Calculated properties

HSE06 predicts that C at the N position adjacent to Ti at the Al position (C_{N}–Ti_{Al}) in wurtzite aluminum nitride in P63mc, No. 186 (charge -1, spin 1/2, about Cs symmetry, nucleus: Al with 4 N at 1.85 to 1.90 Å, 3.14 Å from the atom with the most spin, mean of 2 alike) (remark: the isotropic part lacks core polarization) has an isotropic component of the aluminum-27 hyperfine interaction of 8.77 MHz and a b(²⁷Al) = (A_∥ − A_iso)/2 of 0.75 MHz.